We ran HSE on Mg2LaInSi (space group I4mm) (remark: doubtful: it includes the strain energy of another functional's geometry) and found that its formation energy per atom is -0.44 eV atom⁻¹. When Hf2AgIn (space group P4/mmm) is calculated with r²SCAN, the theoretical density is 11.87 g cm⁻³, the average nearest-neighbor distance ⟨d_NN⟩ is 3.010 Å, the unit-cell parameter a is 3.099 Å, the lattice parameter c is 8.440 Å and the avg. NN distance at the Ag site (12 neighbors) is 3.020 Å. When Sc3TiAu4 (space group P4/mmm) is calculated with WC, the net magnetic moment μ is 0.14 μB/atom. When Cs2RbNi3H9 (space group R-3m) is calculated with HSE, the calculated band gap is 0.00 eV. When HfZr2PbO8 (space group I-42m) (at 2.5 GPa) is calculated with GGA-PBEsol, the calculated E_g^dir is 2.221 eV. We ran LDA+SOC on Ba3Mg2Cu2As4 (space group P-3m1) and found that its formation energy per atom is -0.87 eV atom⁻¹. We ran MACE-MPA-0+D3(BJ) (machine-learned potential) on pseudocubic Si3P4 (space group P-43m) (under biaxial strain of -1.5% in the (110) plane) and found that its cell volume per atom is 17.9 Å^3/atom. We ran r2SCAN+rVV10 on PtCuAl2 (space group I-4m2) and found that its cell volume per atom is 13.6 Å^3/atom. When NbMo5PtCu (space group Pmm2) is calculated with PET-MAD-S 1.6 (machine-learned potential), the G_H is 87.95 GPa, the E_VRH is 230.3 GPa, the ν_VRH is 0.309, the longitudinal acoustic velocity (polycrystalline average) is 5.321 km/s, the speed of sound (shear waves, polycrystal) is 2.795 km/s and the Debye temperature (elastic) is 374.6 K. We ran HSE on YScSb2 (space group R-3m) (remark: doubtful: it includes the strain energy of another functional's geometry) and found that its formation energy per atom is -1.26 eV atom⁻¹. When half-Heusler HfCoBi (space group F-43m) is calculated with N12, the directionally averaged hole effective mass (harmonic mean) is 0.424 mₑ, the G_H is 70.10 GPa, the E_VRH is 179.6 GPa, the elastic stiffness constant C11 is 262.8 GPa and the elastic stiffness constant C12 is 73.37 GPa. When ordered GaAs0.25Sb0.75 (space group Pmm2) is calculated with GGA-PBEsol, the cell volume per atom is 27.0 Å^3/atom.